r²SCAN gives CaF2 (space group P4_2/mnm) a net magnetic moment μ of 0.00 μB per atom.
Measurements on MnAs (P63/mmc) find an ordered moment of 3.4 μB (NiAs type, for Mn) and a saturation magnetisation of 1.09 T (0 K). r²SCAN predicts that α-MnAs has a largest local moment of 3.72 μ_B, a μ_0M_s of 1.23 T, an absolute DOS spin polarization at E_F of 7 % and an energy advantage of parallel spin alignment over the best alternative arrangement of 71 meV per magnetic atom.
r²SCAN predicts that MgNiGe3O8 (space group R-3m) has a net magnetic moment μ of 0.00 μB per atom.
r²SCAN+rVV10 gives GeSb2Se4 (space group R3m) a formation energy of -0.23 eV per atom.
r²SCAN predicts that SnV2O6 (space group P-31m) has a largest local moment of 0.77 μ_B, a μ_0M_s of 0.25 T, an absolute DOS spin polarization at E_F of 100 % and an energy advantage of parallel spin alignment over the best alternative arrangement of 19 meV per magnetic atom.
r²SCAN predicts that NaCaP (space group F-43m) has an average volume per atom of 25.7 Å3/atom.
r²SCAN gives the (0001) surface of SrTbIr4 (space group R-3m) a work function of 2.51 eV.
HSE06 gives Nd4O5Te (space group P-3m1) (remark: 4f levels left out) a calculated smallest valence-to-conduction band separation at the same k-point of 1.90 eV and a calculated band gap including spin-orbit coupling of 1.34 eV.